Simulation summary

1. amorphous SiO<sub>2</sub> surface bearing 4.1 OH groups per nm², (ethylcyclopentadienyl)(pyrrolyl)ruthenium adsorbed on a full inhibitor layer of bis(dimethylamino)dimethylsilane (bound by SiMe2(NMe2)2 + H* → SiC4H12N* + C2H7N; 2.1 per nm²), 1.45 nm² of surface per supercell: HSE06-D3(BJ)//r²SCAN+rVV10 (remark: not checked against measurements; one patch of a glass that a learned potential made; the slab has a lower form) molecular E<sub>ads</sub>, negative for exothermic adsorption -0.73 eV